| formula | space group | system | theory | remark | ionization energy [eV] |
|---|---|---|---|---|---|
| MgPbSeTe | R3m | (11-20) surface, 4.3 Å film | DFT-PBE | - | 5.19 |
| antifluorite Li2Te | Fm-3m | (110) surface, 11.5 Å film | vdW-DF-cx | - | 5.07 |
| W2Te3S | Cm | 2D sheet, layer number N = 1 | rev-vdW-DF2 | - | 4.97 |
| Bi3SbS3Te3 | - | 2D sheet | DFT-PBEsol | doubtful | 5.70 |
| half-Heusler SnInLi(110) surface | - | film thickness 4.7 Å | DFT-PBE | - | 3.50 |
| MgZnNF | P-6m2 | (11-20) surface, 5.3 Å film | PW91 | - | 4.60 |
| chalcopyrite silver indium telluride(110) surface | - | film thickness 4.5 Å | HSE06@PBE | - | 5.80 |
| tetragonal lanthanum vanadate(110) surface | - | film thickness 10.5 Å | DFT-HSE06 | - | 8.15 |